Computed values

HfZr5Ga3O3 (hafnium zirconium gallium oxide) (space group No. 8)
functional: r²SCAN
Hf–neighbour distance averaged over the 3 closest atoms: 2.278 Å
Zr–neighbour distance averaged over the 3 closest atoms: 2.327 Å

Hf7TiN4 (hafnium titanium nitride) (space group No. 44)
functional: r²SCAN
Hf–neighbour distance averaged over the 3 closest atoms: 2.228 Å

HfZr5Ga3N3 (hafnium zirconium gallium nitride) (space group No. 8)
functional: r²SCAN
Hf–neighbour distance averaged over the 3 closest atoms: 2.238 Å
Zr–neighbour distance averaged over the 3 closest atoms: 2.269 Å